We ran revPBE on hexagonal PdCd [P6̄m2, #187] (in the unit cell of AgCd) and found that its near-Fermi-level density of states (DOS, window half-width ≈ 0.2 eV) is 0.484 states/eV per atom, its mean carrier speed at the Fermi energy is 7.047 10⁵ m/s, its shear modulus (VRH average) is 18.83 GPa, its VRH Young's modulus is 50.48 GPa, its elastic stiffness constant C11 is 74.44 GPa and its elastic stiffness constant C12 is 40.25 GPa.